Simulation summary

Within OFR2, a neutral P interstitial in La2RuPt3P4 (P-4m2) (30-atom cell) is found to have a density of states within about 0.4 eV of the Fermi level of 0.369 states/eV per atom. Within HISS, a (11-20) slab of CsLi2BiBr6 (R-3, No. 148) (3.5 Å thick layer) is found to have a calculated band gap of 2.25 eV.